First-principles data

Within r2SCAN molecular dynamics, the recoil ejection of GeH from the surface of (100) face of Si₀.₅Ge₀.₅ with a dimer reconstruction of 2×1 periodicity and one chemisorbed hydrogen per dimer atom (kick along the outward normal to the group GeH as a whole, which has 2 Ge-Ge and 1 Ge-Si bonds to the surface and whose Ge lies 1.45 Å below the highest atom, 1.22 nm² cell at 0 K, one trajectory after a recoil of 8.735 eV) is found to have a potential energy gained by the system at time 10.65 fs of 0.80 eV, a potential energy gained by the system at time 22.46 fs of 2.49 eV, a potential energy gained by the system at time 36.44 fs of 4.23 eV, a potential energy gained by the system at time 52.53 fs of 4.46 eV, a potential energy gained by the system at time 72.01 fs of 5.12 eV and a potential energy gained by the system at time 93.03 fs of 5.39 eV.

Within r2SCAN molecular dynamics, one impact of a neutral 25 eV H atom on surface-fluorinated monoclinic HfO₂(-111) (F areal density 18.3 nm⁻²) (incident along the normal, aimed at a point 0.1 Å from the highest Hf atom, on a line that passes 0.54 Å from F 1.8 Å above the top and 0.10 Å from Hf at the top, slab at 0 K, depths below the host's highest atom, negative above it) (remark: one trajectory, not a mean) is found to have a potential energy gained by the system at time 5.9 fs of 3.67 eV, a potential energy gained by the system at time 6.9 fs of 2.88 eV, a potential energy gained by the system at time 7.9 fs of 11.68 eV, a potential energy gained by the system at time 9 fs of 1.96 eV, a potential energy gained by the system at time 11.9 fs of 0.19 eV and a potential energy gained by the system at time 13.9 fs of 0.33 eV.